Calculated properties

compound  space group  case  theory  remark  result
ZrGeO4  Cmmm  on the lattice of ZrSiO4  DFT (PBE)  -  direction-averaged hole mass m<sub>h</sub> (harmonic mean) 1.692 m₀
NaBiHf<sub>2</sub>O<sub>6</sub>  I-42m, #121  -  DFT (PBE)  doubtful  direction-averaged hole mass m<sub>h</sub> (harmonic mean) 1.481 m₀
GeSi5N8  Pm  -  RPBE  -  direction-averaged hole mass m<sub>h</sub> (harmonic mean) 1.126 m₀
HfWO<sub>5</sub>  I4mm, #107  -  DFT (PBE)  doubtful  direction-averaged hole mass m<sub>h</sub> (harmonic mean) 1.663 m₀
Ge<sub>3</sub>Sn<sub>3</sub>N<sub>8</sub>  Pm, #6  +2% [001] uniaxial strain, lateral dimensions fixed  DFT (PBE)  doubtful  direction-averaged hole mass m<sub>h</sub> (harmonic mean) 2.391 m₀
orthorhombic ordered Ba0.5Sr0.5HfO3  Cmmm  -  r2SCAN meta-GGA  -  direction-averaged hole mass m<sub>h</sub> (harmonic mean) 1.227 m₀
WMo3S8  P-6m2  -0.5% biaxial strain in the (0001) plane  GFN1-xTB (tight binding)  doubtful: it relaxed to a cell whose proportions differ from the given one's by over 8%  direction-averaged hole mass m<sub>h</sub> (harmonic mean) 0.878 m₀; energy difference ΔE with respect to the unstrained lattice 0.561 meV atom⁻¹; mean biaxial stress (tension positive) -1.032 GPa
SnO<sub>2</sub>  P3<sub>2</sub>21, #154  -  LAK  doubtful  direction-averaged hole mass m<sub>h</sub> (harmonic mean) 4.193 m₀
Al<sub>4</sub>PAs<sub>3</sub>  Pmm2, #25  -  PBEsol+D3(BJ)  doubtful  direction-averaged hole mass m<sub>h</sub> (harmonic mean) 0.283 m₀
InGaSSe  -  sheet  MS2  -  direction-averaged hole mass m<sub>h</sub> (harmonic mean) 0.303 m₀
BaSr2P2O8  R-3m  +3% biaxial strain in the (0001) plane  DFT (PBE)  -  direction-averaged hole mass m<sub>h</sub> (harmonic mean) 2.198 m₀; energy difference ΔE with respect to the unstrained lattice 10.04 meV atom⁻¹; mean biaxial stress (tension positive) 3.938 GPa
SnSi<sub>3</sub>O<sub>8</sub>  Immm, #71  under biaxial strain of -3% in the (001) plane, other dimensions fixed  DFT (PBE)  -  direction-averaged hole mass m<sub>h</sub> (harmonic mean) 1.394 m₀; energy difference ΔE with respect to the unstrained lattice 42.67 meV atom⁻¹; mean biaxial stress (tension positive) -26.11 GPa